DFT results

At the LAK on r2SCAN geometries level, an O atom (bonded to 2 In and 1 Zn; 3.94 Å from the defect) at interstitial H (charge -1; as H on metal; nearest metals Ga at 1.7 Å, Zn at 1.7 Å, Zn at 3.4 Å, In at 3.6 Å and Zn at 3.6 Å) in low-density amorphous InGaZnO4 (4.75 g/cm³) (remark: such values missed their lab check; a learned potential made the glass; usually not the lowest form at this charge) shows a C_Q (e²qQ/h) of ¹⁷O of 4.20 MHz. At the r2SCAN-D4//ωB97X-D3(BJ) level, the unimolecular decomposition of RhO(OH)(g) to Rh(OH)(g) and O(g) (remark: not checked against measurements) shows a bond dissociation energy D_0 of 4.64 eV. At the rev-vdW-DF2//r2SCAN+rVV10 level, F-substituted a-Al2O3 (initially bare, 2.7 O nm⁻² replaced, 2 F for each) (1.11 nm² cell) (remark: a rebuilt layer, which a real surface needn't reach; one patch of a glass that a learned potential made; the slab may be too thin) shows a vacuum potential energy step change from the unmodified surface, relative to the deep-slab potential of 1.21 eV. According to optB88-vdW//r2SCAN+rVV10, the reaction [C4H9S]* + Ru(dmbd)(CO)3 → [C4H9S]Ru(dmbd)(CO)2* + CO (Ru(dmbd)(CO)3 = tricarbonyl(2,3-dimethylbutadiene)ruthenium) at a full inhibitor layer of butanethiol (bound by BuSH → C4H9S* + ½ H2; 5.6 per nm²), less one molecule per cell, on clean TiN(100) surface (1.78 nm² cell) (remark: not checked against measurements; a spectator ligand has slipped on or left its metal; the reference layer relaxed to a lower form) has a reaction energy to the adsorbed products, relative to the separated reactants of 1.79 eV. At the DD-PBE0 on HSE06 geometries level, a substitutional vanadium dopant in silicon-I (charge 0, spin 1/2, about D2d symmetry, nucleus: Si with 4 Si at 2.35 to 2.36 Å, 3.88 Å from the atom with the most spin, mean of 8 alike) (remark: the ground state is unsure; sensitive to the k-mesh; the isotropic part lacks core polarization) shows a ²⁹Si isotropic hf coupling (Axx + Ayy + Azz)/3 of -16.0 MHz and an anisotropic ²⁹Si hyperfine constant b (A∥ = a + 2b) of 0.23 MHz. At the r2SCAN+rVV10 level, the etch step (*O)3TiF + HCl(g) → (*O)2TiClF···*OH (HCl adding across the Ti-O back bond; Ti in place of the reacting Si atom) on α-cristobalite SiO2 cut along the (101) plane and hydroxylated to 4.9 Q³ Si–OH groups per nm² (1.63 nm² cell) shows a zero-point contribution to the activation barrier measured from the adsorbed reactant of -0.06 eV, a ZPE correction to the transition-state energy relative to the separated reactants of -0.01 eV, a ZPE correction to the reactant adsorption energy of 0.06 eV and a ΔZPE of reaction, from isolated reactants to product of 0.14 eV. At the transition-state theory on optB88-vdW//r2SCAN+rVV10 level, the reaction [C2H3O2]* + Mo(NMe2)4 → NMe2* + [C2H3O2]Mo(NMe2)3 (Mo(NMe2)4 = tetrakis(dimethylamido)molybdenum) at a full inhibitor layer of acetic acid (bound by AcOH + NH2* → C2H3O2* + NH3; 4.3 per nm²) on amorphous Si3N4 with 4.3×10¹⁴ cm⁻² NH2 and 4.3×10¹⁴ cm⁻² NH (1.16 nm² cell, gas at 10 Pa) (remark: not checked against measurements; its edge-sharing tetrahedra may be unusually reactive; one patch of a glass that a learned potential made; the slab has a lower form; with estimated vibrations) shows a base-10 logarithm of the per-site net rate in s⁻¹ at 150 °C, assuming no competing reactions of -21.3, a base-10 logarithm of the per-site net rate in s⁻¹ at 250 °C, assuming no competing reactions of -17.8 and a base-10 logarithm of the per-site net rate in s⁻¹ at 350 °C, assuming no competing reactions of -15.4. According to PBEsol on r2SCAN geometries, an Ru atom inserted into amorphous Zr2Al2O7 (Fermi level at mid-gap) (remark: not checked against measurements; a learned potential made the glass) has a most stable charge state of 2 e. According to GGA-PBEsol, wurtzite AlN with 12.5% Mg and 4.17% Mo on the cation sublattice (stress-free, one quasi-random Al40Mg6Mo2N48 cell) (remark: the same calculation in r2SCAN+rVV10 missed its lab check) has a high-frequency dielectric constant perpendicular to the c axis of 5.15 and a high-frequency dielectric constant parallel to the c axis of 5.69. At the TASK level, an O vacancy near the interface of HfO2/SiO2 on Si(001) (2.1 Å into the amorphous SiO2 from interface 2, the first interface of SiO2 with HfO2, at a site bonded to 2 Si) (remark: one site in one model; one charge is only metastable; includes a wider rearrangement of the stack; the same calculation in HSE06 missed its lab check) shows a thermodynamic transition level ε(+2/0) relative to the Si valence band maximum of -0.30 eV. At the HSE level, Pd migration by the interstitial mechanism in beta-Ga2O3 [C2/m] (path: the lowest for long-range travel along one line, charge 0) (remark: not checked against measurements) shows a lowest principal value of the elastic dipole difference, saddle point minus orientation-averaged ground state (positive = expansive) of -2.1 eV, a middle eigenvalue of ΔP = P_saddle − ⟨P_ground state⟩, with ⟨ ⟩ the average over orientations (positive for lattice expansion) of -2.0 eV and a ΔP_max, largest principal elastic dipole of the transition state after subtracting the orientation-averaged ground-state dipole (positive for dilatation of the crystal) of 0.8 eV. At the PBEsol on r2SCAN+rVV10 geometries level, a shorted metal-ferroelectric-metal structure of Pca2_1 Hf0.5Zr0.5O2(001) with W(110) as top and bottom electrodes (8 cation planes thick, ordered alloy, bcc W strained to fit the film, abrupt single-domain model, polarization counted from cubic fluorite, with 1/2 O removed for each outermost cation at its top interface, polarized toward the top interface) (remark: not checked against measurements; includes any change in the interface's reconstruction) shows a reduction energy of the stoichiometric interface (relative to O2 at 0 K, uncorrected) of 4.52 eV per O removed. At the rev-vdW-DF2 level, OH/RuAl(100) (Al-terminated) shows a q_Bader(ads) of -0.94 e, an adsorbate-induced work function change, one adsorbate per 1.07 nm² of -0.01 eV and an upper end of the adsorbate's harmonic vibrational spectrum of 3592 cm⁻¹. According to HISS, substitutional Y on the Hf site in monoclinic hafnium oxide [P2_1/c, no. 14] (net spin 1 μB at charge 0 and 0 μB at charge -1) (remark: the same atoms are lower as another defect; the host also self-traps holes; such values missed their lab check) has a vertical optical ionization energy, hole to the valence band, initial charge state 0 of 2.48 eV. At the transition-state theory on PBEsol level, a single Ru adatom at an A step (with a square microfacet), with Ti in every third site of its edge, of Ru(0001) (remark: the same calculation in r2SCAN+rVV10 missed its lab check on barriers; the adatom is metastable, as it's lower once it enters or rearranges the surface; the added element's arrangement is assumed; the prefactor is assumed, and may be tenfold off) shows an exchange-mediated step-descent rate per path, 25 °C of 5.4e+07 s⁻¹, an exchange-mediated step-descent rate per path, 100 °C of 5e+08 s⁻¹, an exchange-mediated step-descent rate per path, 250 °C of 6.2e+09 s⁻¹ and an exchange-mediated step-descent rate per path, 400 °C of 2.5e+10 s⁻¹. According to harmonic transition-state theory on r2SCAN+rVV10//rev-vdW-DF2, the reaction CH2CCH* → CH2CC* + H* on Cu(111) (remark: the same calculation in rev-vdW-DF2 missed its lab check on barriers) has a decadic logarithm of the forward rate coefficient in s⁻¹ at 200 °C of -0.5, a decadic logarithm of the forward rate coefficient in s⁻¹ at 300 °C of 1.9, a decadic logarithm of the forward rate coefficient in s⁻¹ at 400 °C of 3.6 and a log10 of the site-normalized backward rate constant in s⁻¹ at unit coverages, 300 °C of 3.9. At the transition-state theory on optB88-vdW//r2SCAN+rVV10 level, HfCl4 adsorbed on a full inhibitor layer of butylphosphonic acid (bound by BuPO3H2 → PC4H10O3* + ½ H2; 5.9 per nm²) on clean (110) facet of Mo (1.54 nm² cell, gas at 10 Pa) (remark: not checked against measurements; with estimated vibrations) shows a lg θeq for molecular adsorption at 250 °C, with no reactions considered of -8.9. According to ωB97M-V//ωB97X-D3(BJ), the gas-phase ion-pair formation e⁻ + AlMe2(CH2Ph) → AlMe(CH2Ph)⁺ (rearranged) + CH3⁻ + e⁻ (remark: not checked against measurements) has a reaction threshold energy from thermochemistry at 0 K of 9.19 eV. According to r2SCAN+rVV10//rev-vdW-DF2, the reaction 6 Al(CH3CH(CH2)CH3)3(g) + Ru(tmm)(CO)3(g) → RuAl6(s) + 7 CH3CH(CH3)CH3(g) + 12 CH3C(CH2)CH3(g) + 3 CO(g) + H2(g) (tmm: trimethylenemethane) (remark: this method missed its lab check, putting depositions too far uphill) has a reaction energy from total electronic energies of 2.17 eV, a ΔrG at 200 °C, pi = 1 bar for every gas of -10.26 eV, a ΔrG at 300 °C, pi = 1 bar for every gas of -12.65 eV and a ΔrG at 400 °C, pi = 1 bar for every gas of -15.01 eV. At the RPBE on r2SCAN geometries level, dissolved Ag in TiC [Fm-3m] (rich limits set by the pure elements or spontaneous vacancies, ignoring other compounds) (remark: not checked against measurements) shows a Q_int (equilibrium, Ti-rich, from the most stable site) of 6.80 eV and a Q_int (equilibrium, C-rich, from the most stable site) of 6.30 eV. At the r²SCAN level, TaPd [P4/nmm, no. 129] (r2SCAN structure) shows an a-axis ρ₀λ figure of merit in the constant-mean-free-path approximation of 10.0 ×10⁻¹⁶ Ω m², a resistivity–mean free path product for transport along c, constant-λ approximation of 20.5 ×10⁻¹⁶ Ω m² and a ρλ (constant λ, from direction-averaged σ) of 12.1 ×10⁻¹⁶ Ω m². According to r²SCAN, the single-layer Shockley stacking fault, (4,2) in Zhdanov's notation, in the (0001) plane of SiC (silicon carbide) [P6_3mc, no. 186] (6H polytype, Zhdanov numbers counted towards the Si face, under 3% compressive strain along the plane's normal, counting the work against that constant stress, repeated every 44 Å) (remark: not checked against measurements; a shift away from the gap comes only from the repetition) has a calculated decrease in band gap of 0.235 eV, a ΔE_VBM (E_VBM minus that of the perfect crystal) of -0.009 eV and an E_CBM − E_CBM(perfect crystal) of -0.244 eV. At the r²SCAN level, monoclinic P21/c HfO2 with 12.5% cation-site Y doping and 3.12% of O sites vacant for charge compensation (stress-free, one quasi-random Hf28Y4O62 cell) shows a tr(ε^S)/3 (static, relative) of 17.5, an ε_min^S (static, smallest principal value) of 15.1, an ε2^S (static, ε1^S ≤ ε2^S ≤ ε3^S, principal values) of 17.8 and a largest eigenvalue of the static dielectric tensor at fixed strain of 19.4. At the ωB97X-D3(BJ) level, gaseous Ga(NH2)2⁻ (singlet, anion of: diamidogallium) shows a distance from central Ga to ligand N of 1.953 Å and a θ(N–Ga–N) of 95 °.